## rhombohedral CrMoC2 [#166]
SevenNet-0 (machine-learned potential) results
B_0: 251 GPa